| Formula | Case | Method | DOS within ~0.2 eV of EF [states/eV per atom] |
|---|---|---|---|
| Nb5Al3 | (101) film, about 11 Å thick, with Hf for the outermost Nb | HSE06 | 0.629 |